[r2SCAN meta-GGA] orthorhombic Ca2Pt2Sn (space group Immm): unscreened free-carrier plasma energy ħω_p = 4.58 eV, minimum Drude plasma frequency over polarization directions = 2.55 eV, lowest plasmon energy ħω_pl = 11.53 eV, −ε′/ε″ (633 nm) = 0.14, percentage of solar radiation absorbed by an opaque slab = 43 %, luminous transmittance of a 10 nm thick film = 44 %
[r2SCAN meta-GGA] orthorhombic Na2TlYF8 (space group Pmmm): m_h* along c = 2.1 m0, m_h* along a = 2.2 m0, m_h* along b = 19 m0
[r2SCAN+rVV10] monoclinic Ba2(ClO2)4·7H2O (space group C2/c): occupation n_2p per O atom = 4.8, DOS-weighted average of E − E_VBM over occupied O 2p states = -4.49 eV
[r2SCAN meta-GGA] cubic HfPtZn2 (space group F-43m): spectral reflectance R(λ) at 450 nm = 41 %, spectral reflectance R(λ) at 550 nm = 44 %, spectral reflectance R(λ) at 633 nm = 58 %, spectral reflectance R(λ) at 650 nm = 61 %
[r2SCAN meta-GGA] tetragonal Y2Ir3AuSi4 (space group P-4m2): width of the photon-energy range with hyperbolic dispersion = 0.00 eV, avg. Im ε_inter for λ from 800 to 2500 nm = 39
[r2SCAN+U] NpAm2O6 (space group P-3m1): electronic density of states at the Fermi level N(E_F) = 0.58 per eV per atom
[r2SCAN meta-GGA] hexagonal ScNi4B (space group P6/mmm): σ_abs/V for a small spherical nanoparticle in water at λ = 400–700 nm = 17 μm²/μm³, σ_abs/V for a small spherical nanoparticle in water at λ = 700–1350 nm = 4.0 μm²/μm³
[r2SCAN meta-GGA] tetragonal Ca2PtCu3Al4 (space group P-4m2): average Bader volume per Ca atom = 13.8 Å^3, average Bader volume per Pt atom = 31.3 Å^3, average Bader volume per Cu atom = 24.6 Å^3, average Bader volume per Al atom = 11.8 Å^3
[r2SCAN+rVV10] monoclinic BaSr5As4 (space group C2/m): principal EFG component V_zz at the Ba site = 16.5 ×10²¹ V/m², EFG asymmetry parameter η at the Ba site = 0.37, unsigned quadrupole coupling constant (QCC) of Ba = 94.4 MHz, highest pure quadrupole resonance frequency of barium = 48.3 MHz
[r2SCAN+rVV10 shifted to the HSE06 gap] monoclinic Tl2Cu2SnBr6 (space group C2/m): computed absorption onset relative to the band gap = 0.11 eV, direct absorption onset at α = 10 μm⁻¹ = 3.07 eV, α at 589 nm (direct transitions only) = 0.00 per μm, ideal solar conversion efficiency of a 0.5 micron thick PV cell without phonon-assisted absorption = 10.1 %
[r2SCAN+U] BiCu2O2(PO4) (space group Pnma): occupation n_3p per P atom = 1.1, DOS-weighted average of E − E_VBM over occupied P 3p states = -5.52 eV, occupation n_2p per O atom = 5.1, DOS-weighted average of E − E_VBM over occupied O 2p states = -3.18 eV
[r2SCAN meta-GGA] rhombohedral LaFe2Si (space group R3m): lanthanum site moment = -0.26 μ_B, silicon site moment = -0.04 μ_B
[r2SCAN meta-GGA] orthorhombic WMnCo (space group Imma): C44 = 184 GPa, C55 = 180 GPa, C66 = 141 GPa
[r2SCAN meta-GGA] orthorhombic PdCuAg14 (space group Amm2): worst-axis resistivity scaling figure of merit ρ_0 × λ = 13.0 ×10⁻¹⁶ Ω m²
[r2SCAN+SOC] rhombohedral CaCr4S8 (space group R-3m): MAE/V = -0.33 MJ/m³, magnetocrystalline anisotropy (MCA) = -0.14 meV per magnetic atom, net spin magnetization = 0.44 T
[r2SCAN meta-GGA] orthorhombic NiGa2Al6 (space group Immm): unscreened free-carrier plasma energy ħω_p = 5.09 eV, minimum Drude plasma frequency over polarization directions = 4.83 eV, lowest plasmon energy ħω_pl = 15.21 eV, percentage of solar radiation absorbed by an opaque slab = 41 %, luminous transmittance of a 10 nm thick film = 9 %, width of the photon-energy range with hyperbolic dispersion = 0.00 eV